According to HSE06, tetragonal Zn5In2S8 (I-4m2, No. 119) (+1.6% uniaxial deformation along [110]) has a conduction-band effective mass of 0.20 mₑ.
According to TASK, Cs4Mg2Cd2Sb3As (Fmm2) (at 1.5 GPa) has a conduction-band effective mass of 0.25 mₑ.
At the vdW-DF-cx level, tetragonal SrPb2SnTe4 (P4/mmm, No. 123) shows a conduction-band effective mass of 0.13 mₑ.
At the LDA level, monoclinic SnPt3S8 (C2/m, No. 12) (+2.4% biaxial strain in (100), no Poisson relaxation) shows a conduction-band effective mass of 0.41 mₑ.
At the OFR2 level, rhombohedral Al8As3Sb5 (R3m, No. 160) shows a conduction-band effective mass of 0.12 mₑ.
At the vdW-DF level, monoclinic Ba2Li4Sn2SeS5Te2 (Cm, No. 8) shows a conduction-band effective mass of 0.49 mₑ.
According to r2SCAN+D3(BJ), triclinic C9H9ClN2O2 (P-1, No. 2) (biaxial ε_∥ = +2.4%, (001) plane) has a conduction-band effective mass of 2.64 mₑ.
According to r2SCAN, monoclinic Ta2S5 (C2/c, No. 15) has a conduction-band effective mass of 0.29 mₑ.
At the r2SCAN level, Hf2ZrSiO8 (Cmm2) (on the lattice of Hf2TiSiO8) shows a conduction-band effective mass of 0.85 mₑ.
According to PBEsol, orthorhombic LiMgFeO3 (Imm2, No. 44) (under uniaxial strain of +1.5% in the [001] direction, other dimensions fixed) (remark: doubtful: it relaxed to a cell whose proportions differ from the given one's by over 8%) has a conduction-band effective mass of 2.81 mₑ.
At the mBJ level, monoclinic Zn2Hf2GeO8 (C2/m, No. 12) shows a conduction-band effective mass of 0.54 mₑ.
At the GLLB-SC level, trigonal Mg4Cd4S7Se (P3m1, No. 156) shows a conduction-band effective mass of 0.24 mₑ.